First-principles data

Compound	Symmetry	Method	ΔH_mix relative to Ba2IrBiO6 (P-1) and Sr2IrBiO6 (P-1) [meV per atom]	Poisson's ratio (Voigt–Reuss–Hill average)	Polycrystalline P-wave velocity [km s⁻¹]	Transverse elastic wave velocity in the polycrystal [km s⁻¹]	Debye temperature from elastic constants [K]
BaSrIrBiO6	P1	GGA-PBEsol	7.583	0.365	4.681	2.158	296.2